Calculated properties

crystal  system  method  remark  mean ICOHP of the intact back bonds to Si, Ti before the modification (surface Si bonded to 1 H of the added atoms) [eV]  mean ICOHP of the intact back bonds to Si, Ti after the modification (surface Si bonded to 1 H of the added atoms) [eV]
rearranged form of bare C54-TiSi2(001), after adsorbing 5.1 H per nm²  1.57 nm^2 surface supercell  r2SCAN+rVV10  from a provisional projection  -3.19  -2.76